Computed values

DFT-r2SCAN gives Rb3LiGe9 (P4) a density of 3.35 g/cc, a signed distance to the hull of all other phases (positive above) of 79 meV/atom and a crystal binding energy relative to isolated atoms of 3.11 eV atom⁻¹.